Simulation summary

BLYP gives a Bi-on-Co substitution in CoS (P-3m1, No. 164) (on 1 of 18 sublattice sites) a DOS within ~0.4 eV of E_F of 1.020 states/eV per atom, a spin polarization near the Fermi level of -13.59 %, a total magnetization of the cell of 11.13 Bohr magnetons and a max. atomic spin moment m_s of 1.393 Bohr magnetons.

r2SCAN predicts that an Ir-on-Y substitution in AlB2-type YB2 (P6/mmm, No. 191) (on 1 of 8 sublattice sites) has a substitution energy of 1.62 eV.